First-principles data

MgY2Pd3Al4 [P-4m2, no. 115], neutral missing palladium atom (8-fold site), vs. pure elements, 40 atoms/cell by PET-OMAD-S (machine-learned potential) => energy of formation 2.54 eV